[r²SCAN ΔSCF] low-density amorphous structure of InGaZnO₄ at 5.53 grams per cubic centimetre, O atom (neighbours Ga at 1.82 Å (which has 4 O), Ga at 1.86 Å (4 O), Zn at 2.02 Å (4 O); 2.41 Å from the defect) at an O vacancy (charge +2; the missing O was bonded to 3 Ga and 1 Zn; nearest metals Ga at 2.1 Å, Zn at 2.3 Å, Ga at 2.4 Å, Ga at 2.4 Å and Ga at 3.1 Å) (remark: not checked against measurements; a learned potential made the glass; without the cell's charged background, about 0.2 eV higher per unit of positive charge): XPS chemical shift ΔEb of the O 1s level relative to its mean in the defect-free film = 0.92 eV
[HSE06 ΔSCF] o-Hf₀.₅Zr₀.₅O₂(100)/a-SiO₂ heterostructure, O atom (bonded to 2 Hf at 1.99 to 2.54 Å and 1 Zr at 2.04 Å; 2.7 Å from the defect's centre; 3.1 Å into the orthorhombic Hf0.5Zr0.5O2 from the interface) at an O vacancy (charge -2; 5.7 Å into the orthorhombic Hf0.5Zr0.5O2 from the interface) in a stack (remark: atoms' shifts narrowly missed their lab check; one small model of the interface; the alloy is an ordered stand-in): EB(O 1s, with defect) − EB(O 1s, same atom without defect) = -0.34 eV
[r²SCAN ΔSCF on HSE06 geometries] a-Al₂O₃/a-InGaZnO₄ stack, O atom (bonded to 2 Ga at 1.83 to 1.91 Å and 1 Zn at 2.08 Å; 1.0 Å into the amorphous InGaZnO4 from the interface) in a stack (remark: atoms' shifts narrowly missed their lab check; one small model of the interface): O 1s core-level shift with respect to the mean binding energy in the a-InGaZnO₄ interior = 0.40 eV
[r²SCAN ΔSCF] amorphous HfO₂ sandwiched between TaN(001) electrodes, O atom (bonded to 1 Ta at 2.03 Å and 2 Hf at 2.07 to 2.11 Å; 1.9 Å into the amorphous HfO2 from the electrode's outer plane) in a stack (remark: atoms' shifts narrowly missed their lab check; one small model of the interface; the shift's zero is unsure by a few tenths of an eV): O 1s CLS vs. mean BE in a-HfO₂ at 3–5.5 Å from the metal = -0.37 eV
[PBEsol ΔSCF on r²SCAN geometries] MgO, Hf substituting for Mg (Hf_Mg), charge +2, atom: O with 1 Hf at 2.08 Å and 5 Mg at 2.17 Å, 2.1 Å from the defect (remark: such values missed their lab check): O 1s core-level shift (CLS) referenced to the ideal bulk crystal = 1.49 eV
[HSE06 ΔSCF on r²SCAN geometries] amorphous oxide with a metal composition of In:Ga:Zn = 1:3:2, O atom (neighbours In at 2.11 Å (which has 5 O), Ga at 2.12 Å (5 O), Zn at 2.18 Å (5 O), In at 2.24 Å (3 O); 2.36 Å from the defect) at an O vacancy holding one H (charge -1; as H on metal; the missing O was bonded to 2 In, 1 Ga and 1 Zn; nearest metals In at 2.0 Å, In at 2.2 Å, Ga at 2.2 Å, Zn at 2.3 Å and Ga at 3.5 Å) (remark: not checked against measurements; a learned potential made the glass; metals trap two of the electrons, and in HSE06 such forms are almost never as stable as charge +1; without the cell's charged background, about 0.2 eV higher per unit of positive charge): XPS chemical shift ΔEb of the O 1s level relative to its mean in the defect-free film = -1.11 eV
[PBEsol ΔSCF on r²SCAN+rVV10 geometries] non-crystalline SiO₂ carrying 4.1 OH per nm² of surface, O atom (in a molecule with no bond to the surface; bonded to H and O; donating an H bond to O; one of 2 alike) of intact adsorbed H2O2, surface coverage 0.69 nm⁻² (remark: not checked against measurements; one small patch, and a learned potential made the glass; the surface is metastable, as it has a lower form; less sure, as electrons probably drifted into a level that the hole pulls down): O 1s CLS vs. gaseous H₂O₂ (O site bonded to H and O) = -0.98 eV
[HSE06 ΔSCF] Al₂O₃-covered Al₀.₂₅Ga₀.₇₅N(0001), O atom (bonded to 4 Al at 1.78 to 2.07 Å; 4.9 Å into the amorphous Al2O3 from the interface at the Ga face (0001) of Al0.25Ga0.75N) in a stack (remark: atoms' shifts narrowly missed their lab check; one small model of the interface; the glass has partly ordered): O 1s core-level shift with respect to the mean binding energy in the a-Al₂O₃ interior = -0.10 eV
[PBEsol ΔSCF on HSE06 geometries] SiO2 on Si(001) under 1.5% biaxial tension, O atom (bonded to 1 Si at 1.53 Å; 0.0 Å from the defect's centre; 5.5 Å into the amorphous SiO2 from the interface) at an O dangling bond (backed by one Si) (charge -1; 5.5 Å into the amorphous SiO2 from the interface) in a stack (remark: atoms' shifts narrowly missed their lab check; one small model of the interface): O 1s binding energy shift relative to the average inside the defect-free amorphous SiO₂ = -5.19 eV, initial-state component of the O 1s binding-energy shift, referenced to the average peak position inside the pristine a-SiO₂ = -4.63 eV, O 1s final-state shift, referenced to the mean peak position in the interior of the pristine amorphous SiO₂ = -0.56 eV
[r²SCAN ΔSCF on r²SCAN+rVV10 geometries] OH-terminated 4H-SiC(0001) (one OH per surface Si atom), O atom (bonded to C and Hf; accepting an H bond from O; one of 4 alike) of intact adsorbed Hf(OMe)4, surface coverage 1.02 nm⁻² (remark: not checked against measurements; an idealized termination): EB(O 1s) − EB(O 1s of O bonded to C and Hf in Hf(OMe)4 gas) = -1.29 eV, initial-state part of the O 1s shift (relative to O bonded to C and Hf in gaseous Hf(OMe)4) = -0.11 eV, final-state (screening) part of the O 1s shift (relative to O bonded to C and Hf in gaseous Hf(OMe)4) = -1.18 eV
[PBEsol ΔSCF on HSE06 geometries] Al-doped HfO2/SiO2 on Si(001), O atom (bonded to 2 Si at 1.62 Å with an angle of 152°; 3.3 Å from the defect's centre; 1.0 Å into the amorphous SiO2 from the Si/SiO2 interface at the channel's upper face) at a Si dangling bond (backed by three Si) (charge +1; 1.0 Å into the Si from the Si/SiO2 interface at the channel's upper face) in a stack (remark: atoms' shifts narrowly missed their lab check; one small model of the interface): O 1s core-level shift (CLS) referenced to the mean binding energy within the a-SiO₂ on the channel's upper side in the absence of the defect = -0.68 eV, initial-state part of the O 1s shift (relative to the mean line inside the amorphous SiO2 on the channel's upper face without the defect) = 0.36 eV, final-state (screening) part of the O 1s shift (relative to the mean line inside the amorphous SiO2 on the channel's upper face without the defect) = -1.04 eV
[r²SCAN ΔSCF] amorphous oxide with a metal composition of In:Ga:Zn = 1:2:1, O atom (of a hydroxyl; neighbours Ga at 1.87 Å (which has 4 O), Zn at 1.98 Å (4 O); H at 0.987 Å; 0.99 Å from the defect) at interstitial H (charge +1; as a hydroxyl; nearest metals Zn at 2.4 Å, Ga at 2.4 Å, In at 2.4 Å, Ga at 2.8 Å and In at 2.8 Å) (remark: a learned potential made the glass; without the cell's charged background, about 0.2 eV higher per unit of positive charge): XPS chemical shift ΔEb of the O 1s level relative to its mean in the defect-free film = 1.41 eV